* amorphous HfO2 with 6.7 OH per nm², reaction [C6H5N]H* + Y(MeCp)3 → [C6H5N]Y(MeCp)2* + MeCpH (Y(MeCp)3 = tris(methylcyclopentadienyl)yttrium) at a full inhibitor layer of aniline (bound by aniline + OH* → C6H6N* + H2O; 4.2 per nm²), 1.19 nm² cell, gas at 10 Pa: transition-state theory on rev-vdW-DF2//r2SCAN+rVV10 (remark: not checked against measurements; from a constrained structure, not a true saddle; one patch of a glass that a learned potential made; with estimated vibrations) log10(k/s⁻¹) from the adsorbed state at 250 °C -25.1